First-principles data

InGa4AlN6 (P3m1)
functional: GGA-PBEsol
incompressibility: 178 GPa

Sr3AsBr3 (Pm-3m, #221)
functional: GGA-PBEsol
incompressibility: 33 GPa

Mg4AsCl5 (P-62m)
functional: r²SCAN
incompressibility: 37 GPa

Zn$_{2}$CdMgTe$_{4}$ (Cm)
functional: GGA-PBEsol
incompressibility: 44 GPa

Fe6CoPdNi2 (P4mm)
functional: MACE-MPA-0 (machine-learned potential)
remark: doubtful: it relaxed to a cell whose proportions differ from the given one's by over 8%
incompressibility: 180 GPa

Ni$_{3}$Pt$_{3}$CoMn (P4mm)
functional: MACE-MPA-0 (machine-learned potential)
incompressibility: 207 GPa

AgCuI$_{2}$ (P$\bar{4}$m2)
functional: WC
incompressibility: 44 GPa

TiNbO4 (P21/c)
functional: MACE-MPA-0 (machine-learned potential)
incompressibility: 191 GPa

In10AlGaN12 (I-42m, #121)
functional: GFN1-xTB (tight binding)
incompressibility: 80 GPa

Al$_{2}$NiRh (P4/mmm)
functional: GGA-PBE
incompressibility: 176 GPa

SnGeSi2O8 (P1)
functional: rigid-ion Morse (force field)
incompressibility: 3 GPa

body-centered cubic Sr
functional: GGA-PBE
incompressibility: 12 GPa
experiment: Sr (Fm-3m): bulk modulus 11.6 GPa (300 K)